Calculated properties

Within OFR2, CoB [Pnma] is found to have a density of states within about 0.4 eV of the Fermi energy of 0.375 states/eV per atom.
Within PBEsol, Ti<sub>Zr</sub> (8-fold site) in Zr<sub>5</sub>MnSb<sub>3</sub> [P6<sub>3</sub>/mcm, hexagonal] (1 in 20) (remark: doubtful: the cells may be in different spin or electronic states, so their differences needn't come from the stated change) is found to have a spin polarisation near the Fermi level of -0.03 %, a total spin magnetic moment of the cell of 3.928 Bohr magnetons and a maximum site-projected spin moment of 2.661 Bohr magnetons.
Within AM05, Heusler VNi<sub>2</sub>Ga is found to have a calculated bandgap of 0.0 eV.
Within mBEEF, the (010) surface of MgCdSSe [Pm] (18.7 Å film) (remark: doubtful: it includes the strain energy of another functional's geometry) is found to have a specific surface energy of 0.4 J/m^2.
A (11-20) film of MgZn<sub>2</sub>P<sub>2</sub> (about 8 Å thick (on the ordered crystal's own axes), with Be for the outermost Zn) was studied in HSE06, where its calculated minimum direct band gap equals 1.915 eV.
A sheet of ZrSnS<sub>4</sub> [C2/m, monoclinic] (1 layer) was studied in rev-vdW-DF2, where its CBM depth below vacuum equals 5.5 eV.
Within HSE12s, IrNiRhAl<sub>4</sub> [Amm2, orthorhombic] is found to have a calculated bandgap of 0.0 eV.
Within r2SCAN, BeCd3HgS5 [P1] is found to have an enthalpy of formation of -0.7 eV/atom.